Simulation summary

Q: What does r2SCAN give for orthorhombic Hf<sub>3</sub>Ge<sub>2</sub>P in Immm?
A: The unscreened plasma energy of free electrons is 4.37 eV, the least unscreened plasma energy over polarisations is 3.97 eV, the lowest plasmon is 18.77 eV, the sunlight absorbed by an opaque piece is 50 %, the daylight through a 10 nm film is 24 % and the width of hyperbolic range is 0.00 eV.

Q: What does r2SCAN give for cubic Ta<sub>6</sub>RhSb in Pm-3?
A: The mean Bader basin volume (Ta) is 16.5 Å³, the mean Bader basin volume (Rh) is 20.7 Å³ and the mean Bader basin volume (Sb) is 22.1 Å³.

Task: estimate the r2SCAN+U result for monoclinic MgFeF<sub>5</sub> in C2/c.
Answer: energy above hull 61 meV/atom and density 3.38 g/cm³

Q: What does r2SCAN give for Fe2PtAu in P4/mmm?
A: The volume is 14 Å³/atom.